Within harmonic transition-state theory on rev-vdW-DF2, MoH(ads) + H(ads) → Mo(ads) + H2(ads) on Si-terminated tetragonal MoSi2(112) (remark: this method missed its lab check on barriers; probably too high; only an estimate, as no saddle converged) is found to have a log10 k_fwd (s⁻¹ per site, unit coverages) at 200 °C of 5.9, a log10 k_fwd (s⁻¹ per site, unit coverages) at 300 °C of 7.7, a log10 k_fwd (s⁻¹ per site, unit coverages) at 400 °C of 9.0 and a log10 of the site-normalized backward rate constant in s⁻¹ at unit coverages, 300 °C of 12.0.
Within hybrid DFT (HSE06), monoclinic (P21/c) ZrO2 with Mg on 3.12% of the cation sites and compensating vacancies on 1.56% of the O sites (stress-free, one quasi-random Zr31MgO63 cell) is found to have a mean static relative permittivity at constant strain of 18.9, a smallest principal component of the clamped static dielectric tensor of 16.2, an intermediate principal static dielectric constant at constant strain of 19.6 and an ε_max^S (static, largest principal value) of 20.9.
Within r²SCAN+rVV10, the band of the rock of CH3 bonded to N (the 2nd highest in wavenumber of 6 such; one mode per cell) at the reacting site after the step O-H* + SiMe2(NMe2)2 → O-SiMe(NMe2)2* + CH4 on amorphous SiO2 surface with 4.1 OH groups per nm² (A_cell = 1.5 nm²) (remark: not checked against measurements; one small patch, and a learned potential made the glass; the product may have lower forms) is found to have an out-of-plane IR intensity per cell of 23 km/mol.
gaseous Ir(SiH3)Cl2 was studied in ωB97X-D3(BJ), where its permanent dipole moment equals 0.50 D.
Within B2GP-PLYP-D3(BJ)//ωB97X-D3(BJ), gaseous Zr(NMe2)3⁻ (singlet, anion of: tris(dimethylamido)zirconium) (remark: more diffuse functions might bind the anion more) is found to have a singlet-to-triplet electronic energy change of 0.66 eV.
Al(CH3CH(CH2)CH3)2(EtCp) adsorbed on Al/Ni-terminated NiAl(110) was studied in RPBE//rev-vdW-DF2 (remark: the same calculation in rev-vdW-DF2 missed its lab check; some starts fell apart, so it may be short-lived), where its adsorption energy ΔE_ads (exothermic negative) equals 0.87 eV and its energy of formation from Al(s), CH4(g) and H2(g) equals 15.35 eV.
Within DFT (r2SCAN), the V_In-N_P complex in cubic indium phosphide [F-43m] (ground-state configuration in each charge state) is found to have a (2-/3-) thermodynamic transition level above the valence band edge of 0.66 eV, a pressure coefficient of the (-2/-3) charge transition level with respect to the valence band edge of -18 meV/GPa and a pressure coefficient of EC − ε(-2/-3) of 103 meV/GPa.
Within DFT (r2SCAN), an O atom (bonded to 1 In, 2 Ga and 1 Zn; 3.64 Å from the defect) at an O vacancy (charge +2; the missing O was bonded to 2 In and 1 Zn; nearest metals In at 2.0 Å, In at 2.1 Å, Zn at 2.3 Å, Ga at 3.1 Å and Zn at 3.2 Å) in low-density a-InGaZnO4 model with ρ = 5.24 g·cm⁻³ (remark: not checked against measurements; a learned potential made the glass; includes a lasting rearrangement of the glass; without the cell's charged background, about 0.2 eV higher per unit of positive charge; with the core hole its sign may differ) is found to have an initial-state O 1s core-level shift (CLS) from the mean O binding energy in the defect-free film of 0.07 eV and an initial-state oxygen 1s core-electron binding energy minus that of the same atom without the defect of 0.27 eV.
An N atom (bonded to 2 C, and to Si of the surface) of intact adsorbed pyridine on bare Si(100), with buckled dimers (p(2×2)) (coverage 0.85 per nm²) was studied in r²SCAN on r²SCAN+rVV10 geometries, where its initial-state Bader charge of N (no core hole) equals -1.55 e.
Within DFT (r2SCAN), an O atom (bonded to 3 In and 1 Ga; 2.97 Å from the defect) at an O vacancy holding two H (charge +2; as one H on metal and a hydroxyl; the missing O was bonded to 2 In, 1 Ga and 1 Zn; nearest metals In at 1.6 Å, Ga at 2.4 Å, In at 2.5 Å, Zn at 2.8 Å and In at 3.7 Å) in amorphous In-Ga-Zn oxide (In:Ga:Zn = 4:1:1) (remark: such values missed their lab check; a learned potential made the glass) is found to have a ¹⁷O quadrupole coupling C_Q (eQV_zz/h) of 3.54 MHz and an electric field gradient asymmetry parameter of 0.50.
Within rev-vdW-DF2, the reaction MoO(NH2)Cl2* → MoO(NH)Cl2* + H* on Mo/N-terminated β-Mo2N(001) (remark: this method puts whole depositions too far uphill) is found to have a reaction energy for separately adsorbed reactants and products of 0.15 eV.
The reaction SiMe3(NMe2) → SiMe3* + NMe2* (SiMe3(NMe2) = (dimethylamino)trimethylsilane) on 0.50 ML O/Mo(110) in the (2×1) phase (3-fold hollow sites) (supercell area 1.12 nm², p_gas = 10 Pa) was studied in transition-state theory on optB88-vdW//r²SCAN+rVV10 (remark: r2SCAN+rVV10 missed its lab check on sticking probabilities), where its decadic logarithm of the rate coefficient in s⁻¹ for reaction out of the adsorbed state at 250 °C equals 6.2.
a Si dangling bond (backed by two O and one Si) with B in place of the Si near the interface of SiO2 on Si(110) (1.4 Å into the amorphous SiO2 from interface 1) was studied in HISS (remark: one site in one model; not checked against measurements), where its passivation reaction energy (negative if exothermic) exchanging atoms with α-rhombohedral B and Si (Fermi level at mid-gap of Si) equals -0.95 eV.
Within r²SCAN+rVV10, the Pt(111)/w-AlN(0001)/Pt(111) capacitor in short circuit (monodomain ferroelectric 16 cation layers thick, fcc Pt strained to be commensurate with it, sharp interfaces, layers indexed from the interface where P points into the film) (remark: not checked against measurements; an electrode reconstructed) is found to have an avg. cation Bader charge, cation plane no. 13 of 2.40 e, an avg. cation Bader charge, cation plane no. 14 of 2.40 e, an avg. cation Bader charge, cation plane no. 15 of 2.40 e and an avg. cation Bader charge, cation plane no. 16 of 2.35 e.
An ordered monolayer of the alkene C6H12 (Ge-H* + R-CH=CH2 → Ge-CH2CH2R*, R = butyl) on H-terminated Ge(100)-(2×1) (one H per dimer atom) (Γ = 3.13 molecules nm⁻², 1/cell) was studied in rev-vdW-DF2, where its number of gauche defects in the chains equals 0 per cell, its mean molecule–substrate bond count equals 1 per molecule and its length of the bond between the molecule's carbon atom and the surface germanium atom equals 2.00 Å.
the splitting of a free SnHBr2 molecule into neutral SnBr2 and H fragments was studied in CCSD(T)//ωB97X-D3(BJ) (remark: not checked against measurements), where its bond dissociation energy at 0 K equals 1.06 eV.
An O atom (bonded to 2 Si at 1.62 to 1.63 Å with an angle of 131°; 5.9 Å into the amorphous SiO2 from the interface) in a stack of SiO2 on Si0.75Ge0.25(110) strained to Si was studied in HSE06 ΔSCF (remark: atoms' shifts narrowly missed their lab check; one small model of the interface), where its EB − ⟨EB⟩ for O 1s (average taken inside the amorphous SiO2) equals 0.08 eV.
Within HSE06 (relaxed in HSE06), interstitial molecular N2 in amorphous In-Ga-Zn-O with In:Ga:Zn of 3:2:1 (relative to N2 in the gas phase, Fermi level at the CBM, averaged over positions next to voids) (remark: a learned potential made the glass; not checked against measurements; without dispersion) is found to have an E^f (q = 0) of 1.55 eV.
Within B2GP-PLYP-D3(BJ)//ωB97X-D3(BJ), the dissociative attachment process e + GaF2Br → F⁻ + GaFBr in the gas phase (remark: not checked against measurements) is found to have a thermochemical threshold at 0 K of 1.77 eV.
the gas-phase dissociative ionization e⁻ + Ta(NEt)F3 → TaF3⁺ + NEt + 2 e⁻ was studied in PBE0-D3(BJ)//ωB97X-D3(BJ) (remark: not checked against measurements), where its thermochemical threshold at 0 K equals 13.89 eV.
Within harmonic transition-state theory on optB88-vdW//rev-vdW-DF2, *SiHCl2 → *SiCl2 + *H on t-WSi2(112) (tetragonal phase, Si-terminated) (remark: the same calculation in rev-vdW-DF2 missed its lab check on barriers) is found to have a log10 of the forward rate coefficient in s⁻¹ at 200 °C of 6.1, a log10 of the forward rate coefficient in s⁻¹ at 300 °C of 7.1, a log10 of the forward rate coefficient in s⁻¹ at 400 °C of 7.9 and a log10 of the site-normalized backward rate constant in s⁻¹ at unit coverages, 300 °C of 5.2.
The Cu_P defect in hexagonal MoP (molybdenum phosphide) [P-6m2] was studied in optB86b-vdW on r²SCAN geometries (remark: not checked against measurements), where its defect formation energy of dissolved Cu, chemical potentials fixed by bulk Cu and bulk P equals 2.53 eV.
The reaction O(surface) + Cl2(g) → 2 Cl(surface) + 1/2 O2(g) on rearranged form of bare monoclinic HfO2(001), after replacing 0.9 O per nm² by 2 Cl each (1.05 nm² cell) was studied in r²SCAN+rVV10 (remark: not checked against measurements), where its mean reaction energy between zero coverage and this coverage equals -2.45 eV.
Slip by 1/2[1-10] on (111) in GaP [F-43m] (in the shuffle set) was studied in PBEsol on r²SCAN geometries (remark: not checked against measurements), where its unstable stacking fault energy γ_usf with relaxation only normal to the slip plane equals 1381 mJ/m².